Calculated properties

1. digallium tritelluride in #203: HSE06 calculated bandgap 1.15 eV [experiment: Ga2Te3 (F-43m): band gap 1.3 eV]
2. AlAsS in Pbam: r²SCAN+rVV10 calculated bandgap 1.74 eV
3. CsLaTa2O7 in Pmc21: HSE06 calculated bandgap 4.19 eV
4. Ag23F48InKNi7 in #1: r²SCAN+U calculated bandgap 0.00 eV